Formula & Method & Remark & Result & lab value \\
\hline
GeS(100) covered by LaRh(010) & r2SCAN+rVV10 & this method failed a lab check: work of separation & ideal work of separation (W$_{sep}$) 1.53 J m-2 & - \\
Mo$_3$S$_4$ on top of Si(001) & r2SCAN meta-GGA & - & interface energy 0.87 J m-2 & - \\
Ta$_2$B on top of InAlP$_2$(110) & r2SCAN meta-GGA & - & interface energy 0.82 J m-2 & - \\
Cd on top of Si(111) & r2SCAN with HSE06 band edges & - & electron Schottky barrier 0.83 eV; hole Schottky barrier 0.29 eV & Cd on Si: Schottky barrier for electrons 0.78 eV (n-type Si, electrochemically deposited polycrystalline metal, I-V) \\
rhombohedral InSe(0001) covered by SnF$_4$(001) & r2SCAN+rVV10 & - & ideal work of separation (W$_{sep}$) 0.16 J m-2; minimum distance across the interface d$_{min}$ 2.96 Å; interfacial dipole 1.30 eV & - \\
Pm-3m YMg(110) on Fdd2 Sr3P4(010) & r2SCAN+rVV10 & this method failed a lab check: work of separation & ideal work of separation (W$_{sep}$) 1.42 J m-2 & - \\
MoP$_2$(010) covered by TiC(100) & r2SCAN+rVV10 & - & ideal work of separation (W$_{sep}$) 1.67 J m-2; minimum distance across the interface d$_{min}$ 1.77 Å; contact potential -0.35 eV & - \\
Ru(0001) in contact with BaO(110) & r2SCAN+rVV10 with HSE06 band edges & - & electron Schottky barrier 0.74 eV & - \\
Fm-3m Rb2PtCl6(110)/F-43m GaP(110) junction & r2SCAN+rVV10 with HSE06 band edges & - & band offset VBM(Rb$_2$PtCl$_6$) − VBM(GaP) -1.15 eV; band offset CBM(Rb$_2$PtCl$_6$) − CBM(GaP) -0.35 eV & - \\
PdGe on top of 4H-SiC(0001) & r2SCAN meta-GGA & - & interface energy 1.60 J m-2 & - \\
AgYTe$_2$(100) covered by BaSe(100) & r2SCAN+rVV10 & - & ideal work of separation (W$_{sep}$) 0.23 J m-2; minimum distance across the interface d$_{min}$ 3.53 Å; interfacial dipole -0.26 eV & - \\
Si$_2$N$_2$O(010) covered by In(101) & r2SCAN+rVV10 & - & minimum distance across the interface d$_{min}$ 2.18 Å; interfacial dipole -1.45 eV & - \\
trigonal Si$_3$N$_4$(10$\bar{1}$0) covered by RaF$_2$(110) & r2SCAN+rVV10 & - & ideal work of separation (W$_{sep}$) 0.91 J m-2; minimum distance across the interface d$_{min}$ 1.58 Å; interfacial dipole -5.45 eV & - \\
WS$_2$(0001) covered by La$_2$SiO$_5$(010) & r2SCAN+rVV10 & - & ideal work of separation (W$_{sep}$) 0.35 J m-2; minimum distance across the interface d$_{min}$ 2.67 Å; interfacial dipole -0.16 eV & - \\
Hf$_{0.8}$Si$_{0.2}$O$_{1.45}$N$_{0.36}$/SiGe stack & r2SCAN meta-GGA & a learned potential made the glass; this method failed its lab check & dielectric layer mass density 7.670 g cm⁻³; ε$_∞$ of the gate dielectric 4.077 & - \\
AlP(110) covered by AlGaAs$_2$(100) [zincblende (110)] & r2SCAN+rVV10 & - & ideal work of adhesion 2.18 J m-2; closest atomic contact across the interface 2.36 Å; interfacial dipole -0.06 eV & - \\
stack of two ZrTiTe$_4$ monolayers & r2SCAN+rVV10 & this method failed a lab check: work of separation & work of adhesion (W$_{ad}$) 0.341 J m-2 & - \\
ZrZn$_2$ on top of β-Ga$_2$O$_3$(001) & r2SCAN meta-GGA & - & interface energy -2.25 J m-2 & - \\
MgGeAs$_2$(001) covered by ScS(100) & r2SCAN+rVV10 & this method failed a lab check: work of separation & ideal work of separation (W$_{sep}$) 1.04 J m-2 & - \\
ZrN(100) covered by monoclinic HfO$_2$(11$\bar{1}$) & r2SCAN+rVV10 & carriers leaked into the film; an idealized interface; this method failed its lab check & frozen-ion A/C of the interface -1.0 m²/F; added EOT (electronic response only) -0.4 Å & - \\
Pd$_2$Si on top of AlP(001) & r2SCAN meta-GGA & - & interface energy 0.97 J m-2 & - \\
Cm InGa3N4(010) [wurtzite (11-20)] on F-43m AlP(100) & r2SCAN+rVV10 with HSE06 band edges & - & band offset VBM(InGa$_3$N$_4$) − VBM(AlP) -0.32 eV; band offset CBM(InGa$_3$N$_4$) − CBM(AlP) -0.40 eV & - \\
Lu$_{0.8}$Hf$_{0.2}$O$_{1.6}$/1L-WS$_2$ stack & r2SCAN meta-GGA & a learned potential made the glass; this method failed its lab check & dielectric layer mass density 9.292 g cm⁻³; ε$_∞$ of the gate dielectric 3.752 & - \\
Mo on top of CdSe(000$\bar{1}$) & r2SCAN with HSE06 band edges & this method failed a lab check: a barrier's change between two contacts on one III–V crystal; this method failed a lab check: a barrier's change between two nitrides or other such compounds on Si or Ge & electron Schottky barrier 0.26 eV; hole Schottky barrier 1.15 eV & - \\